According to r²SCAN+rVV10, an inhibitor layer of butanoic acid (bound by nPrCOOH + OH* → C4H7O2* + H2O) on amorphous Al2O3 with 7.2 OH per nm² (1.11 nm² cell, 0.9 molecules per nm²) (remark: one patch of a glass that a learned potential made; the slab has a lower form) has a mean O-Al bond length to the surface of 1.99 angstrom, a mean fragment charge (Bader) for the largest adsorbed piece of a molecule of -0.89 e and a μ_cell(inhibited) − μ_cell(uninhibited), positive for the positive end outward of 0.44 e Å.